## a free-standing (001) film of 6 cation layers cut from tetragonal (P42/nmc) Hf0.5Zr0.5O2, indexed on a 3.6 × 3.6 × 5.2 Å cell, Hf and Zr in alternate planes, with 1 H2O taken up on each face per 26 Å² cell
HSE06 on r2SCAN+rVV10 geometries results
remark: not checked against measurements; the film left that phase as it relaxed, and what it became depends on the search; sensitive to the arrangement of H
absolute electrostatic potential energy difference between the vacuum regions on either side of the slab: 0.20 eV

## unsupported 6-cation-layer ZrO₂ (100) slab cleaved from the centrosymmetric orthorhombic Pbcn phase, indexing cell 5.0 Å × 5.6 Å × 5.2 Å, H₂O uptake of 2 per 29 Å² per side
r2SCAN on r2SCAN+rVV10 geometries results
remark: not checked against measurements; the Pbcn crystal isn't quite a minimum; sensitive to the arrangement of H
absolute electrostatic potential energy difference between the vacuum regions on either side of the slab: 0.00 eV